Calculated properties

We ran DFT (r2SCAN) on a Zn atom (bonded to 5 O; to 6 O without the defect; 2.97 Å from the defect) at an O vacancy with one H 2.5 Å away (charge -1; as H on metal; the missing O was bonded to 2 Ga and 2 Zn; the metals nearest to the vacant site are Zn at 1.6 Å, Ga at 2.1 Å, Ga at 2.2 Å, Zn at 2.4 Å and Ga at 3.6 Å) in amorphous Ga-Zn-O with Ga:Zn = 2:1 (remark: not checked against measurements; a learned potential made the glass; metals trap two of the electrons; without the cell's charged background, about 0.2 eV higher per unit of positive charge; with the core hole its sign may differ) and found that its initial-state Zn 1s core-level binding energy shift relative to the Zn average in the defect-free film is 0.15 eV and its initial-state Zn 1s core-level shift (CLS) from the same atom's binding energy in the pristine structure is 0.12 eV.

When the Mo(W)–Hᵢ center in tungstenite (WS₂) in P6₃/mmc, hexagonal (2H polytype, at the measured lattice, charge +1, atom: S with 2 W at 2.39 to 2.40 Å and 1 Mo at 2.40 Å, 2.4 Å from the defect) is calculated with r2SCAN ΔSCF (remark: such values missed their lab check, which had only other elements), the S 2p core-level binding energy shift from the defect-free crystal is 0.45 eV, the initial-state component of the sulfur 2p XPS chemical shift, referenced to the defect-free host is 0.50 eV and the core-hole screening component of the sulfur 2p XPS chemical shift vs. the defect-free crystal is -0.05 eV.

We ran r2SCAN+rVV10 on the CO₂/GaAs(110) adsorption system with a bare substrate (not dissociated, surface concentration 0.74E14 cm-2) (remark: this method missed its lab check) and found that its adsorbate binding energy Eb (more negative = stronger binding) is -0.32 eV.

When the Ag(Zn)–N(O) center in ZnO (charge +3, spin 1/2, about Cs symmetry, nucleus: Zn with 3 O at 1.89 to 1.93 Å, 2.82 Å from the atom with the most spin, mean of 2 alike) is calculated with PBEsol on HSE06 geometries (remark: the isotropic part lacks core polarization), the isotropic hyperfine coupling constant of ⁶⁷Zn is 5.78 MHz and the Zn-67 anisotropic HFCC A_dip (A∥ = A_iso + 2A_dip) is 1.38 MHz.